Simulation summary

According to PBEsol, GeWO5 [Pmm2, No. 25] (constrained to the SnWO5 lattice) has a computed band gap of 0.00 eV.